Calculated properties

r²SCAN gives Zn3ZrHf (Cmcm, no. 63) an interband contribution to ε2 at 3 eV of 9.4 and an interband contribution to ε2 at 5 eV of 12. r²SCAN gives Zr2RhGa8 (P4/mmm) a plasma frequency ωp of 5.20 eV, a vF,rms of 7.52 ×10⁵ m/s, a ρ0 × λ of 14.5 ×10⁻¹⁶ Ω m², a lowest Drude plasma frequency of 3.75 eV, an ωp,max of 5.79 eV and a ρ0λ along the best axis of 11.8 ×10⁻¹⁶ Ω m². r²SCAN predicts that Sr5Si6 (Cmmm) has a plasma frequency ωp of 2.63 eV, a vF,rms of 3.77 ×10⁵ m/s, a ρ0 × λ of 30.3 ×10⁻¹⁶ Ω m², a lowest Drude plasma frequency of 1.48 eV, an ωp,max of 3.86 eV and a ρ0λ along the best axis of 15.6 ×10⁻¹⁶ Ω m². r²SCAN predicts that Sc7Sb2Te2 (Imm2, no. 44) has a max. atomic-sphere spin moment ms of 0.43 μB. HSE predicts that Mn2PuO6 (Pnnm) has a calculated lowest direct bandgap of 1.27 eV. r²SCAN gives Pt2La2GeAs (P-6m2, no. 187) a hyperbolic bandwidth of 0.00 eV and an average imaginary part of the interband relative permittivity (800–2500 nm) of 29. r²SCAN predicts that Sn3FeY3 (C2/m, no. 12) has a formation energy of -0.65 eV atom⁻¹. r²SCAN predicts that Cu3CaSi2 (C2/m, no. 12) has a V/N of 15.7 Å^3/atom. r²SCAN gives In4Pd3RhSr2 (P-4m2, no. 115) a resistivity–mean free path product along the worst axis of 24.5 ×10⁻¹⁶ Ω m². r²SCAN gives Zn3Zr (P63/mmc, no. 194) a 11 component of the elastic stiffness tensor in Voigt notation of 152 GPa, a 12 component of the elastic stiffness tensor in Voigt notation of 102 GPa, a 13 component of the elastic stiffness tensor in Voigt notation of 75.6 GPa, a 33 component of the elastic stiffness tensor in Voigt notation of 200 GPa and a 44 component of the elastic stiffness tensor in Voigt notation of 56.1 GPa. r²SCAN gives Al9Pt4Sc11 (Cmmm, no. 65) a DOS at the Fermi level (SOC included) of 0.44 per eV per atom and a cohesive energy with SOC of 4.87 eV atom⁻¹. r²SCAN predicts that Mg2O2F5 (Cmmm, no. 65) has a V/N of 11.0 Å^3/atom. r2SCAN+rVV10 gives the 189Os Mössbauer spectrum of Os2OF8 (C2/m, no. 12) an Os isomer shift relative to a ¹⁸⁹Ir source of 0.27 mm/s. r²SCAN gives SnSc4S2 (Cmcm, no. 63) a number of electrons in occupied 3d states per Sc atom of 2.0, a band center ε_3d − EF of occupied Sc states of -2.30 eV, a number of electrons in occupied 5s states per Sn atom of 1.5, a band center ε_5s − EF of occupied Sn states of -7.76 eV, a number of electrons in occupied 5p states per Sn atom of 3.3 and a band center ε_5p − EF of occupied Sn states of -2.36 eV. r²SCAN gives LaRhGe (P21/c) a mean Bader atomic volume of lanthanum of 22.6 Å^3, a mean Bader atomic volume of rhodium of 22.9 Å^3 and a mean Bader atomic volume of germanium of 20.6 Å^3. r²SCAN gives In4Pd4Ba3 (I-43m, no. 217) a magnitude of e²qQ/h at the Pd site of 43.0 MHz, a position of the highest-frequency peak in the palladium NQR spectrum of 12.9 MHz, a principal component of the electric field gradient at the indium site of -16.0 ×10²¹ V/m², a ηQ(In) of 0.00, a magnitude of e²qQ/h at the In site of 298 MHz and a position of the highest-frequency peak in the indium NQR spectrum of 49.7 MHz. r2SCAN shifted to the HSE06 gap gives CsGaS2O8 (P-3, no. 147) a refractive index extrapolated to infinite wavelength of 1.59, a high-frequency dielectric constant ε∞ of 2.54, a refractive index at 589 nm of 1.60, an optical anisotropy Δn in the long-wavelength limit of 0.009, a double refraction for 589 nm light of 0.010 and an Abbe number of 78. r²SCAN predicts that SrN2 (strontium pernitride) (P42/mnm, no. 136) has a number of electrons in occupied 2p states per N atom of 3.8 and a VBM-referenced center of mass of the occupied N 2p partial DOS of -5.60 eV. r²SCAN predicts that Fe4MoZr (F-43m, no. 216) has a shear elastic modulus of 91.5 GPa, an elastic modulus (E) of 231 GPa, a Poisson's coefficient ν of 0.26, a crystal density of 8.12 g/cc, a bulk modulus −V(∂P/∂V) of 160 GPa and a universal anisotropic index of 0.05. r2SCAN+rVV10 gives UMn2K3Se6 (C2/m, no. 12) a V/N of 26.3 Å^3/atom. r²SCAN predicts that ScAgGeS3 (Cmcm, no. 63) has a band gap pressure coefficient of -56.3 meV/GPa, a calculated slope of Eg versus the natural logarithm of volume of 2.33 eV, a calculated direct band gap deformation potential ∂Eg,dir/∂ln V of 0.40 eV and a bulk modulus −V(∂P/∂V) of 41.4 GPa. r²SCAN gives Ga2PdZr (Cmcm, no. 63) a formation energy of -0.72 eV atom⁻¹. r²SCAN predicts that Pt2Ba6S (R-3, no. 148) has a real part of the dielectric function at 633 nm of -0.82 and a dielectric loss factor ε″ at 633 nm wavelength of 4.6. r2SCAN+U predicts that FeZnP2O7 (P-1, no. 2) has a number of electrons in occupied 2p states per O atom of 5.1 and a VBM-referenced center of mass of the occupied O 2p partial DOS of -4.64 eV. r²SCAN predicts that ZnNi4Sc5 (P4/mmm, no. 123) has an average imaginary part of the interband relative permittivity (800–2500 nm) of 15. r²SCAN gives Zn4Cu5Ca2 (Fmmm, no. 69) a resistivity–mean free path product along the worst axis of 16.0 ×10⁻¹⁶ Ω m². r2SCAN+rVV10 gives AlSb2Te2BrCl4 (C2/c) a shortest Al–Cl distance of 2.14 Å, a shortest Sb–Te distance of 2.89 Å and a shortest Sb–Br distance of 3.17 Å. r²SCAN predicts that Y2MnN3 (Immm) has a formation energy of -1.47 eV atom⁻¹. r2SCAN shifted to the HSE06 gap gives UScCa2S6 (P21/c, no. 14) a calculated absorption threshold measured from the band-gap energy of 0.54 eV, an E_onset (direct absorption, α = 10/μm) of 3.23 eV, a 589 nm absorption coefficient due to k-conserving transitions of 0.00 per μm and a theoretical maximum power conversion efficiency of a 0.5 μm thick solar cell from direct absorption of 4.9 %. r²SCAN gives MgSn2 (Fddd) a V/N of 24.8 Å^3/atom. r²SCAN predicts that FeNi4 (Immm) has a principal component of the electric field gradient at the iron site of -2.82 ×10²¹ V/m² and a ηQ(Fe) of 0.27. r2SCAN+U shifted to the HSE06 gap predicts that NiCaBaF6 (P-31c, no. 163) has a refractive index extrapolated to infinite wavelength of 1.46, a high-frequency dielectric constant ε∞ of 2.12, a refractive index at 589 nm of 1.47, an optical anisotropy Δn in the long-wavelength limit of 0.006, a double refraction for 589 nm light of 0.007 and an Abbe number of 83.